hafnon (hafnium silicate), B dopant on a Si site adjacent to a P dopant on a Si site, charge +1, spin 1/2, about Cs symmetry by r2SCAN on HSE06 geometries → combined contribution of all boron atoms to the net spin magnetisation -0.02 electrons, combined contribution of all hafnium atoms to the net spin magnetisation -0.02 electrons, combined contribution of all oxygen atoms to the net spin magnetisation 1.04 electrons, combined contribution of all phosphorus atoms to the net spin magnetisation 0.00 electrons, combined contribution of all silicon atoms to the net spin magnetisation 0.00 electrons
h-boron nitride, C dopant on a B site adjacent to a C dopant on a N site, at the measured lattice, charge +1, spin 1/2, about C2v symmetry by r2SCAN on HSE06 geometries → combined contribution of all boron atoms to the net spin magnetisation 0.00 electrons, combined contribution of all carbon atoms to the net spin magnetisation 0.52 electrons, combined contribution of all nitrogen atoms to the net spin magnetisation 0.48 electrons